Simulation summary

wurtzite zinc oxide, oxygen self-interstitial, charge +1, spin 1/2, about C1 symmetry, nucleus: Zn with 4 O at 1.91 to 2.07 Å, 2.07 Å from the atom with the most spin, mean of 2 alike
functional: DD-PBE0 on HSE06 geometries
zinc-67 nuclear quadrupole coupling constant (NQCC): 39.6 MHz
Voronoi atomic spin population ρ: 0.007 electrons